Simulation summary

| compound | symmetry | system | functional | remark | result |
|---|---|---|---|---|---|
| 3C-SiC | F-43m | Pt on Si's site, 3C polytype, charge 0, spin 1, about Cs symmetry, nucleus: C with 4 Si at 1.88 to 1.89 Å, 4.76 Å from the atom with the most spin, mean of 4 alike, the lower in isotropic coupling's size of 2 such | r²SCAN on HSE06 geometries | the ground state is unsure; in a test radical the isotropic part was over 25% off the all-electron value | ¹³C isotropic hyperfine parameter a<sub>iso</sub> 4.88 MHz; anisotropic ¹³C HFC A<sub>aniso</sub> (A∥ = A<sub>iso</sub> + 2A_aniso) 0.61 MHz |
| diamond (carbon) | - | Al<sub>C</sub>-N<sub>C</sub> complex, charge +1, spin 1/2, about Cs symmetry, nucleus: C with 4 C at 1.49 to 1.56 Å, 1.49 Å from the atom with the most spin, mean of 2 alike | r²SCAN on HSE06 geometries | probably depends on the cell's size; in a test radical the isotropic part was over 25% off the all-electron value | ¹³C isotropic hyperfine parameter a<sub>iso</sub> -4.40 MHz; anisotropic ¹³C HFC A<sub>aniso</sub> (A∥ = A<sub>iso</sub> + 2A_aniso) 1.85 MHz |
| hexagonal boron nitride | - | C<sub>B</sub>-C<sub>N</sub> complex, at the measured lattice, charge -1, spin 1/2, about C2v symmetry, nucleus: C with 1 C at 1.40 Å and 2 B at 1.48 Å, part of the defect, 1.4 Å from the atom with the most spin | DFT-HSE06 | - | ¹³C isotropic hyperfine parameter a<sub>iso</sub> -27.0 MHz; anisotropic ¹³C HFC A<sub>aniso</sub> (A∥ = A<sub>iso</sub> + 2A_aniso) 1.09 MHz; net spin within the atom's Voronoi cell 0.006 electrons; s-orbital spin population in the atom's PAW sphere -0.004 electrons; p-orbital spin population in the atom's PAW sphere -0.020 electrons |